{"compound": "gaseous Bi(OMe)2⁻", "system": "singlet, anion of: dimethoxobismuth", "method": "ωB97X-D3(BJ)", "Hirshfeld charge on Bi [e]": -0.13, "Hirshfeld charge per OMe ligand [e]": -0.44}
{"compound": "gaseous Bi(vinyl)2⁻", "system": "singlet, anion of: divinylbismuth", "method": "ωB97X-D3(BJ)", "Hirshfeld charge on Bi [e]": -0.25, "Hirshfeld charge on each vinyl ligand [e]": -0.38}
{"compound": "gaseous Bi(OH)3⁺", "system": "doublet, cation of: trihydroxobismuth", "method": "ωB97X-D3(BJ)", "Hirshfeld charge on Bi [e]": 1.03, "min. Hirshfeld charge, single OH ligand [e]": -0.11, "most positive Hirshfeld partial charge on a single hydroxide ligand [e]": 0.05, "Hirshfeld spin population on the Bi atom": -0.02, "min ρ_spin(OH ligand, Hirshfeld)": -0.01, "max. Hirshfeld spin on one OH ligand": 0.55}
{"compound": "gaseous BiF2⁻", "system": "triplet, anion of: bismuth difluoride", "method": "ωB97X-D3(BJ)", "remark": "a ground state's spin is unsure", "Hirshfeld charge on Bi [e]": 0.00, "Hirshfeld charge per F atom [e]": -0.50, "Hirshfeld spin population on the Bi atom": 1.84, "spin population (Hirshfeld) of each fluorine atom": 0.08}
{"compound": "gaseous Bi(SH)3⁺", "system": "doublet, cation of: tris(sulfanyl)bismuth", "method": "ωB97X-D3(BJ)", "Hirshfeld charge on Bi [e]": 0.64, "least positive Hirshfeld charge on one sulfanyl ligand [e]": 0.02, "most positive Hirshfeld charge on one sulfanyl ligand [e]": 0.17, "Hirshfeld spin population on the Bi atom": -0.01, "lowest Hirshfeld spin population on one sulfanyl ligand": -0.01, "highest Hirshfeld spin population on one sulfanyl ligand": 0.53}
{"compound": "gaseous Bi(SiH3)2⁺", "system": "singlet, cation of: bis(silyl)bismuth", "method": "ωB97X-D3(BJ)", "Hirshfeld charge on Bi [e]": 0.61, "Hirshfeld charge on each silyl ligand [e]": 0.20}
{"compound": "gaseous Bi(vinyl)3", "system": "name: trivinylbismuth", "method": "ωB97X-D3(BJ)", "Hirshfeld charge on Bi [e]": 0.36, "Hirshfeld charge on each vinyl ligand [e]": -0.12}
{"compound": "gaseous BiCl⁺", "system": "doublet, cation of: bismuth monochloride", "method": "ωB97X-D3(BJ)", "Hirshfeld charge on Bi [e]": 0.99, "Hirshfeld charge on Cl [e]": 0.01, "Hirshfeld spin population on the Bi atom": 0.91, "Hirshfeld spin population on the Cl atom": 0.09}
{"compound": "gaseous BiF⁻", "system": "doublet, anion of: bismuth monofluoride", "method": "ωB97X-D3(BJ)", "Hirshfeld charge on Bi [e]": -0.58, "Hirshfeld charge on F [e]": -0.42, "Hirshfeld spin population on the Bi atom": 0.96, "Hirshfeld spin population on the F atom": 0.04}
{"compound": "gaseous BiO", "system": "name: bismuth monoxide", "method": "ωB97X-D3(BJ)", "Hirshfeld charge on Bi [e]": 0.43, "Hirshfeld charge on O [e]": -0.43, "Hirshfeld spin population on the Bi atom": 0.77, "Hirshfeld spin population on the O atom": 0.23}
{"compound": "gaseous Bi(NMe2)3⁻", "system": "doublet, anion of: tris(dimethylamido)bismuth", "method": "ωB97X-D3(BJ)", "Hirshfeld charge on Bi [e]": 0.31, "Hirshfeld charge of the most electron-rich dimethylamido ligand [e]": -0.49, "highest Hirshfeld charge on an NMe2 ligand [e]": -0.35, "Hirshfeld spin population on the Bi atom": 0.67, "lowest integrated Hirshfeld spin density on a dimethylamido (NMe2) ligand": 0.07, "maximum spin population on an individual dimethylamide ligand from Hirshfeld analysis": 0.16}
{"compound": "gaseous BiF5⁻", "system": "doublet, anion of: bismuth pentafluoride", "method": "ωB97X-D3(BJ)", "Hirshfeld charge on Bi [e]": 0.71, "min. signed Hirshfeld charge on one F atom [e]": -0.35, "most positive stockholder (Hirshfeld) charge of any F atom [e]": -0.34, "Hirshfeld spin population on the Bi atom": 0.24, "minimum F atomic spin population (Hirshfeld)": 0.14, "maximum Hirshfeld Nα − Nβ on one F atom": 0.16}
{"compound": "gaseous BiI⁺", "system": "doublet, cation of: bismuth monoiodide", "method": "ωB97X-D3(BJ)", "Hirshfeld charge on Bi [e]": 0.80, "Hirshfeld charge on I [e]": 0.20, "Hirshfeld spin population on the Bi atom": 0.88, "Hirshfeld spin population on the I atom": 0.12}
{"compound": "gaseous BiH2", "system": "name: bismuth dihydride", "method": "ωB97X-D3(BJ)", "Hirshfeld charge on Bi [e]": 0.15, "Hirshfeld charge per H atom [e]": -0.07, "Hirshfeld spin population on the Bi atom": 0.97, "spin population (Hirshfeld) of each hydrogen atom": 0.01}
{"compound": "gaseous BiPh2", "system": "name: diphenylbismuth", "method": "ωB97X-D3(BJ)", "Hirshfeld charge on Bi [e]": 0.25, "Hirshfeld charge on each phenyl ligand [e]": -0.12, "Hirshfeld spin population on the Bi atom": 0.86, "Hirshfeld spin population on each phenyl ligand": 0.07}
{"compound": "gaseous Bi(SH)3⁻", "system": "doublet, anion of: tris(sulfanyl)bismuth", "method": "ωB97X-D3(BJ)", "Hirshfeld charge on Bi [e]": 0.18, "least positive Hirshfeld charge on one sulfanyl ligand [e]": -0.47, "most positive Hirshfeld charge on one sulfanyl ligand [e]": -0.26, "Hirshfeld spin population on the Bi atom": 0.78, "lowest Hirshfeld spin population on one sulfanyl ligand": 0.06, "highest Hirshfeld spin population on one sulfanyl ligand": 0.08}
{"compound": "gaseous Bi(NH2)2⁻", "system": "singlet, anion of: diamidobismuth", "method": "ωB97X-D3(BJ)", "Hirshfeld charge on Bi [e]": -0.31, "sum of Hirshfeld atomic charges within each amido ligand [e]": -0.35}
{"compound": "gaseous BiOF⁻", "system": "doublet, anion of: fluorooxobismuth", "method": "ωB97X-D3(BJ)", "Hirshfeld charge on Bi [e]": 0.03, "Hirshfeld charge on O [e]": -0.60, "Hirshfeld charge on F [e]": -0.42, "Hirshfeld spin population on the Bi atom": 0.73, "Hirshfeld spin population on the O atom": 0.24, "Hirshfeld spin population on the F atom": 0.03}